compound	symmetry	case	method	remark	result
H$_{2}$O(ads) → OH(ads) + H(ads) on Ru(0001) with 1.3 nm⁻² of preadsorbed 2,3-dimethylbutadiene	-	1.59 nm² cell, dmbd: 2,3-dimethylbutadiene	r2SCAN+rVV10//rev-vdW-DF2	not checked against measurements	reaction energy (each species adsorbed separately) -0.50 eV
cubic metallic rhodium (Rh)	Fm-3m	(111) cleavage through a layer of interstitial H, 1 H per 3 primitive in-plane unit cells (planar density 5.33 × 10¹⁴ cm⁻²), electrically neutral cell, fracture plane between layers initially 2.19 Å apart	DFT-r2SCAN	r2SCAN probably overstates the clean faces' magnetism	traction (at a rigid opening of 0.25 Å) 26.3 GPa; traction (at a rigid opening of 0.45 Å) 31.0 GPa; traction (at a rigid opening of 0.65 Å) 29.0 GPa; traction (at a rigid opening of 0.9 Å) 23.4 GPa; traction (at a rigid opening of 1.4 Å) 12.5 GPa; traction (at a rigid opening of 2.2 Å) 3.87 GPa
monoclinic HfO2	P21/c	Sn on Hf's site next to Ti on Hf's site, charge -1, spin 1/2, about C1 symmetry	DFT-HSE06	-	net spin on all the Hf atoms 0.02 electrons; net spin on all the O atoms 0.08 electrons; net spin on all the Sn atoms 0.00 electrons; net spin on all the Ti atoms 0.90 electrons
rutile stannic oxide	-	Ag interstitial, at the global minimum of its migration energy profile	DFT-HSE06	not checked against measurements	relaxation volume (charge +1, Fermi level at the valence band top) 13.4 Å³; relaxation volume (charge +1, Fermi level at the conduction band bottom) 22.2 Å³
interstitial H near the HfO$_{2}$/GaAs(110) interface	-	0.2 Å into the GaAs from interface 2, the lower (110) face of GaAs against HfO2, bonded to 1 O at charge +1, bonded to 2 Hf at charge -1	TASK	one site in one model; a metastable level in HSE06; the same calculation in HSE06 missed its lab check	transition level above valence band of GaAs (+1/0) 1.31 eV
sinoite (disilicon dinitride oxide)	-	substitutional Ni impurity at the Si site, charge -1, spin 3/2, about C1 symmetry, nucleus: N with 2 Si at 1.68 Å and 1 Ni at 1.88 Å, 1.88 Å from the atom with the most spin, mean of 2 alike	DD-PBE0 on HSE06 geometries	-	isotropic ¹⁴N hyperfine coupling a 13.0 MHz; axial ¹⁴N hyperfine coupling b (A∥ = a + 2b) 2.03 MHz; quadrupole coupling eQVzz/h of ¹⁴N -1.72 MHz; net spin on the atom (in its Voronoi cell) 0.184 electrons
gas-phase abstraction reaction of Br atoms with SiH(CH$_{3}$)$_{3}$ to give SiH(CH$_{2}$)(CH$_{3}$)$_{2}$ and HBr	-	-	r2SCAN-D4//ωB97X-D3(BJ)	-	reaction enthalpy at 298 K 40.0 kJ/mol
alpha-aluminium oxide	-	substitutional Mg impurity at the Al site adjacent to a substitutional Zr impurity at the Al site, lowest-energy configuration for each charge state	HSEsol	the supercell may bias an open shell's anisotropy; not checked against measurements	slope of the formation energy with tensile biaxial strain in the (001) plane (charge +1, Fermi level at the valence band top) -359 meV/%; slope of the formation energy with tensile strain under uniaxial stress along [100] (charge +1, Fermi level at the valence band top, minimum over orientations) -142 meV/%; slope of the formation energy with tensile strain under uniaxial stress along [100] (charge +1, Fermi level at the valence band top, maximum over orientations) -117 meV/%